Computed values

formula & symmetry & case & theory & remark & result \\
\hline
monoclinic P21/c phase of HfO2 with 3.12 cat.% Sn and an uncompensated O-vacancy site fraction of 1.56% & - & unstressed, disorder represented by a single Hf31SnO63 quasirandom cell & r2SCAN meta-GGA & not checked against measurements & relative energy (polar Pca2_1 phase = 0) -47.7 meV per formula unit \\
moly disilicide (MoSi2) & I4/mmm & ruthenium substitutional on silicon & PBEsol + defect scattering theory & not checked against measurements; only the initial slope, as a whole at.% may add far less & Δρ_0,avg/c in the dilute limit 97.9 μΩ cm per at.% \\
the reaction SiBr2CH3* → CH3* + SiBr2* on Si-terminated NbSi2(10-12) & - & - & RPBE//rev-vdW-DF2 & not checked against measurements & reaction energy relative to isolated adsorbed species, without coadsorbate interactions 0.06 eV \\
hydroxylated β-Ga2O3(010), with 5.8 terminal OH and 5.8 bridging OH per nm² & - & reaction O-H* + O-GaMe2* → (O)2GaMe* + CH4 (later ligand exchange; following O-H* + GaMe3 → O-GaMe2* + CH4; the grafted Ga is bonded to one O and one OH of the surface), 1.37 nm² cell & r2SCAN+rVV10 & - & Ga-O bond length of the newly formed bond in the product 1.95 Å \\
gaseous CF3CHO & - & name: trifluoroacetaldehyde & r2SCAN-D4//ωB97X-D3(BJ) & - & AIE 10.70 eV \\
cyclo[CH2CH2CH2CHCH]* → cyclo[CH2CH2CHCHCH]* + H* on Al/Ni-terminated NiAl(110) & - & - & RPBE//rev-vdW-DF2 & - & apparent activation energy relative to the gas-phase reactant 1.71 eV \\
wolfram (W) & Im-3m & freestanding 1.01-nm-diameter nanowire oriented along the [100] direction, 16 atoms/cell & RPBE on rescaled r2SCAN geometries & not checked against measurements & formation energy per atom relative to the parent bulk crystal at 0 K 1.322 eV per atom; energy relative to bulk, normalised to the nominal surface area (T = 0 K) 3.30 J/m² \\
Si vacancy near the interface of SiO2 on Si(001) under 1.5% biaxial tension & - & Si side of interface 1, 7.6 Å in, site bound to 4 Si & HSE06 hybrid DFT & one site in one model; this method missed its lab check & vertical transition level relative to the Si valence band maximum, q = 0 → -1 0.84 eV; Franck-Condon shift in the final state of the 0 → -1 charge transition 0.28 eV; vertical transition level relative to the Si valence band maximum, q = -1 → 0 0.34 eV; Franck-Condon shift in the final state of the -1 → 0 charge transition 0.21 eV; mass-weighted atomic displacement on charge capture or emission, ΔQ (0/-1) 5.3 amu^½ Å \\
slab of Si0.5Ge0.5(100) with OH and H bonded to the Si and Ge atoms of each dimer, respectively, on alternating sides of the row & - & etch step (*Ge)(*GeH)(*Si)Si(OH) + HF(g) + HF(g) → (*GeH)(*Si)SiF(OH) + *GeH + HF(g) (HF breaking the Si-Ge back bond, with a second HF as the proton's relay), 1.22 nm² surface cell, reaction at Si breaking its 2.39 Å bond, initial-state bond distances 1.66 Å (O), 2.36 Å (Si), 2.39 Å (Ge) and 2.47 Å (Ge) & transition-state theory on rev-vdW-DF2//r2SCAN+rVV10 & r2SCAN+rVV10 missed its lab check on barriers; one random arrangement of the alloy & common logarithm of the rate coefficient in s⁻¹ for crossing the barrier from the adsorbed state at 25 °C -11.0; common logarithm of the rate coefficient in s⁻¹ for crossing the barrier from the adsorbed state at 250 °C -0.8; common logarithm of the rate coefficient in s⁻¹ for crossing the barrier from the adsorbed state at 600 °C 4.7 \\
OH⁻-mediated Si–Si scission of SiH(GeH3)2-SiH3 (a cluster representing SiGe) in aqueous medium & - & extra explicit waters: 3, etchant: 1 M, mechanism: associative & PBE0-D3(BJ)/SMD//B3LYP-D4 & this method missed its lab check; the change with temperature is unreliable & log10 k (Eyring, per bond, k in s⁻¹, 80 °C, 1 M etchant) 1.3 \\
one hydrogen atom on defect-free free-standing single-layer hexagonal BN & - & at the transition state for permeation & r2SCAN+rVV10 & bonds of the sheet break open & vertical distance from the central plane of the sheet 0.15 Å; Bader charge q on the H atom 0.25 e; magnetic moment in the PAW sphere of H 0.02 μB; distance from the guest H to the nearest N atom in the sheet 1.03 Å; distance from the guest H to the nearest B atom in the sheet 1.41 Å; maximum displacement of the membrane atoms 1.04 Å \\
bixbyite In2O3(001) capped with amorphous Al2O3 & - & O atom (bonded to 3 Al at 1.79 to 1.87 Å; 4.4 Å into the amorphous Al2O3 from the interface) in a stack & HSE06 ΔSCF & atoms' shifts narrowly missed their lab check; one small model of the interface; includes this model's interface dipole & core-level O 1s binding-energy shift (relative to the mean line inside the bixbyite In2O3) 1.61 eV \\
4H-carborundum & P6_3mc & defect pair of hydrogen in an interstitial position and a magnesium substitutional on silicon, 4H polytype, charge 0, spin 1/2, on the quasi-cubic site of Si, about C1 symmetry, nucleus: C with 3 Si at 1.82 to 1.84 Å and 1 Mg at 2.06 Å, 3.5 Å from the atom with the most spin & HSE06 hybrid DFT & - & ¹³C hyperfine A-tensor eigenvalue closest to zero -0.73 MHz; principal ¹³C hyperfine coupling constant of intermediate magnitude -0.80 MHz; ¹³C hyperfine tensor eigenvalue with the largest absolute value 36.3 MHz; core-polarization correction to the ¹³C Fermi-contact hyperfine coupling -14.1 MHz \\
diamond cubic elemental silicon & Fd-3m & defect pair of substitutional zinc and substitutional tin, charge -1, spin 1/2, about C3v symmetry, nucleus: Si with 4 Si at 2.35 to 2.36 Å, 3.91 Å from the atom with the most spin, mean of 3 alike & r2SCAN on HSE06 geometries & - & atomic spin population (Voronoi partitioning) 0.029 electrons \\
aqueous species Au(C3H4N2)(OH)(H2O)2²⁺ & - & square planar, singlet, ligand bound by 1 ring N, protonated at ring N; ligand, in any protonation state: imidazole & ωB97M-V/SMD//B3LYP-D4 with no outer waters & - & WBI(Au–N_ring) 0.51; WBI of the Au–O(hydroxide) bond 0.62; lowest Au–OH2 Wiberg bond index 0.27; maximum gold–water bond order (Wiberg) 0.29 \\
outward diffusion of Cl at the Si-terminated NiSi2(111) surface & - & 2.0 Cl atoms/nm², from its most stable site 2.58 to 5.16 Å deep to that up to 2.58 Å deep & r2SCAN+rVV10 + harmonic transition-state theory on rescaled rev-vdW-DF2 geometries and vibrations & not checked against measurements; a whole plane shifted sideways, so it may depend on the slab's size & base-10 logarithm of the rate constant in s⁻¹ at 200 °C 8.8; base-10 logarithm of the rate constant in s⁻¹ at 300 °C 9.5; base-10 logarithm of the rate constant in s⁻¹ at 400 °C 10.0 \\
interstitial H in a non-crystalline In-Ga-Zn mixed oxide (In:Ga:Zn = 2:1:3 by moles of metal) & - & site mean & HISS & a learned potential made the glass; not checked against measurements; some of its traps are shallow in r2SCAN, and may ionise in a larger cell & energy change from the hydride to a hydroxyl with two neighboring trapped electrons at charge -1 -0.36 eV \\
loss of one H atom from adsorbed CH3C(CH2)OH to the Ni(111) surface, leaving CH3C(CH)OH* and H* & - & - & RPBE//rev-vdW-DF2 & not checked against measurements & reaction energy relative to isolated adsorbed species, without coadsorbate interactions -0.20 eV \\
a-HfO2/a-In3GaZn2O8 interface with a nearby oxygen vacancy & - & interface 2, depth 6.6 Å into a-In3GaZn2O8, CN(Ga) = 1, CN(In) = 1, CN(Zn) = 1 & r2SCAN meta-GGA & one site in one model; the defect moves or rebonds away from this site; a nearby site is lower; a lower state of another sort isn't counted; not converged with the cell's size; a lower structure may be missing; the same calculation in HSE06 missed its lab check & effective correlation energy U for defect charge q = +1 -0.72 eV \\
Cu on the Al site at the coincidence interface between Al3Sc(111) and Ta-terminated TaN(0001) in the WC structure & - & substitutional on Al (3.6 Å from the interface plane, one solute per 0.87 nm²), 1:4 commensurate cells, misorientation 0°, TaN strains -1.6% and -1.6% & r2SCAN meta-GGA & not checked against measurements; an idealized interface, with no sites tried inside the TaN & solute binding energy relative to a substitutional site in bulk Al3Sc, negative if bound 0.29 eV \\
melt-quenched amorphous InGaZnO4 (quench rate 3 K/ps) & - & O atom (bonded to 3 In and 1 Ga at 1.95 to 2.34 Å), melt-quench model no. 7, without defects & LAK on r2SCAN geometries & such values missed their lab check; a learned potential made the glass & ¹⁷O quadrupolar coupling constant C_Q -2.58 MHz \\
RhO(acac)* → RhO* + acac* on Rh(211) & - & acac: acetylacetonate & harmonic transition-state theory on optB88-vdW//rev-vdW-DF2 & the same calculation in rev-vdW-DF2 missed its lab check on barriers & log10 of the rate constant of the forward reaction in s⁻¹ at 200 °C 8.6; log10 of the rate constant of the forward reaction in s⁻¹ at 300 °C 9.2; log10 of the rate constant of the forward reaction in s⁻¹ at 400 °C 9.6; log10 of the reverse reaction rate per site in s⁻¹ at unit coverages and 300 °C 8.2 \\
an O vacancy near the interface of amorphous SiO2 on amorphous InGaZnO4 (model 2) & - & 1.8 Å into the amorphous SiO2 from interface 1, total charge 0, reaction: Si-Si + HF → Si-F + H-Si & HSE06 hybrid DFT & one path at one site in one model; may include a change elsewhere in the stack; the reactants have a lower arrangement; not checked against measurements & initial-state energy, E_IS, with the lone neutral site and HF in the gas phase as the energy zero -0.12 eV \\
substrate-free Hf0.5Zr0.5O2 film with a thickness of 6 cation layers, cut parallel to the (101) plane of the polar Pca21 crystal & - & P ∥ c, alt. Hf/Zr planes, 1×2 cell, 1 O²⁻ per 74 Å² relocated from (−) face to (+) face & r2SCAN+rVV10 & not checked against measurements & average cation Bader charge in cation layer 1 (counted from the positive polar surface) 2.57 e; average cation Bader charge in cation layer 2 (counted from the positive polar surface) 2.65 e; average cation Bader charge in cation layer 3 (counted from the positive polar surface) 2.66 e; average cation Bader charge in cation layer 4 (counted from the positive polar surface) 2.67 e; average cation Bader charge in cation layer 5 (counted from the positive polar surface) 2.66 e; average cation Bader charge in cation layer 6 (counted from the positive polar surface) 2.59 e \\